{"compound": "IrGa2Al6", "space_group": "P-62m", "method": "HSE06 hybrid DFT", "enthalpy of formation [eV per atom]": -0.33}
{"compound": "SrZn3Ga", "space_group": "I4mm", "method": "r2SCAN meta-GGA", "unit cell dimension a [Å]": 4.350, "c-axis length [Å]": 10.61, "D_calc [g/cc]": 5.848, "mean NN distance [Å]": 2.719, "min. Ga–1NN distance [Å]": 2.565, "maximum first-shell Ga–neighbour separation r_max [Å]": 2.569}
{"compound": "Al4Cu3CoTa4", "space_group": "Amm2", "system": "at 15 gigapascals", "method": "EAM (force field)", "mean atomic volume [Å3/atom]": 13.7}
{"compound": "KRbCd2Ir2Cl12", "space_group": "C2", "system": "-1% uniaxial strain along [100]", "method": "HSE06 hybrid DFT", "calculated smallest direct gap [eV]": 3.817}